Computed values

r2SCAN+rVV10 run on fluorinated wurtzite ZnO(10-10), with 11.9 F per nm², surface Zn atom (bonded to 2 O and F, and to 2 F of the adsorbate; 2.5 Å below the adsorbate-free surface's top heavy atom) beside reacted NF3 (split into NO (with O from the slab, with no bond to the surface) and 3 × F (on Zn)), coverage 0.75 per nm² (remark: the surface is metastable, as it has a lower form; other products may be lower) finished: r(Zn-O) = 2.00 Å, r(Zn-F) = 2.11 Å, minimum substrate–adsorbate bond length d(Zn–F) = 1.98 Å, longest surface–adsorbate Zn–F bond = 2.10 Å